With DFT (PBEsol), we obtain for CaIrAu in Imma a volume of 18.9 Å^3/atom.

Calculations on Hf2TaS5Te in P3m1, No. 156 with TASK yield a near-Fermi-level density of states (DOS, window half-width ≈ 0.4 eV) of 0.290 states/eV per atom.

With HISS, we obtain for Co(Cu) in La3Cu in Pnma, No. 62 (doped with 12.5% cobalt) a near-Fermi-level density of states (DOS, window half-width ≈ 0.4 eV) of 0.950 states/eV per atom.

With HISS, we obtain for a (100) slab of FePd2Cu (t_film ≈ 8 Å, surface ∥ parent {110}_tet, Zn replacing the outermost Cu) (remark: doubtful: the cells may be in different spin or electronic states, so their differences needn't come from the stated change) a near-Fermi-level density of states (DOS, window half-width ≈ 0.2 eV) of 0.213 states/eV per atom, a spin polarisation near the Fermi level of -16.13 % and a largest local magnetic moment (spin contribution) of 3.633 μB.

Calculations on the (001) surface of PuSb in Fm-3m (6.1 Å film) with mTASK yield a near-Fermi-level density of states (DOS, window half-width ≈ 0.2 eV) of 0.765 states/eV per atom, a spin polarisation near the Fermi level of 86.64 % and a largest local magnetic moment (spin contribution) of 5.207 μB.

With MS-B86bl, we obtain for the (11-20) surface of BaGaSnH in P3m1 (11.3 Å film) a calculated minimum direct energy gap of 0.726 eV.

Calculations on PtPd2Cu in Cmcm with r2SCAN-L yield a calculated energy gap of 0.00 eV.

With HSE06 hybrid DFT, we obtain for Zr(Ti) (3-fold site) in Ti3C2Si in P6_3/mmc, No. 194 (1/24 substitution) (remark: doubtful: it includes the strain energy of another functional's geometry) a substitution energy E_sub of 0.44 eV.

With optB88-vdW, we obtain for a 2D slab of Sc3CF3 in R-3, No. 148 (thickness of 2 layers) a near-Fermi-level density of states (DOS, window half-width ≈ 0.2 eV) of 0.448 states/eV per atom.

Calculations on V(Cl)⁰ (next to 1 Cs, 3 K and 2 Rb) in CsRbK2Cl4 in P2/m, No. 10 (calculated in a cell of 32 atoms) with r2SCAN+D3(BJ)-ATM yield a total spin magnetic moment of the cell of 1 μB and a largest local magnetic moment (spin contribution) of 0.029 μB.

With PET-MAD-S 1.6 (machine-learned potential), we obtain for BeZn3TeS3 in R3m a volume of 20.2 Å^3/atom.

With HSE06 hybrid DFT, we obtain for Te(Cl) in KO2Cl in Cmcm, No. 63 (1/8 substitution) a calculated maximum gap around the Fermi energy of 1.820 eV, a calculated ε(lowest unoccupied) − ε(highest occupied) of 1.820 eV and a total spin magnetic moment of the cell of 1 μB.

Calculations on the (110) surface of La3Pd in Cmcm (11.0 Å film) with r2SCAN meta-GGA yield an average nearest-neighbor distance ⟨dNN⟩ of 2.949 Å, a separation of the film's two opposite outermost atomic planes of 9.892 Å and a closest atom–atom distance of 2.853 Å.

Calculations on Fe(Ru) in YRuGa5 in P4/mmm, No. 123 (1/4 substitution) with r2SCAN meta-GGA yield a near-Fermi-level density of states (DOS, window half-width ≈ 0.4 eV) of 0.347 states/eV per atom.

Calculations on V(P)⁰ (8-fold site) in PaP2 in P4/nmm, No. 129 (calculated in a cell of 24 atoms) with DFT (PBEsol) yield a near-Fermi-level density of states (DOS, window half-width ≈ 0.4 eV) of 0.795 states/eV per atom.

With rVV10, we obtain for Br(S) (site 1 of 3) in HfPt2S3Se3 in P3m1, No. 156 (1/12 substitution) (remark: doubtful) a total spin magnetic moment of the cell of 1 μB and a largest local magnetic moment (spin contribution) of 0.159 μB.